Computed values

We ran rev-vdW-DF2 on Ru(CH3)Cp(CO)2 adsorbed on Ru(0001) precovered with 10.1 H per nm² (in-plane cell area 1.59 nm²) (remark: the search may have missed a lower arrangement of the layer) and found that its shortest ruthenium-ruthenium bond from adsorbate to surface is 2.82 angstrom, its minimum adsorbate–surface C–Ru distance is 2.11 angstrom, its minimum adsorbate–surface O–Ru distance is 2.15 angstrom, its maximum Ru–C bond distance in the adsorbate is 2.36 angstrom, its longest C–C bond in the adsorbed species is 1.45 angstrom and its maximum C–O bond distance in the adsorbate is 1.26 angstrom.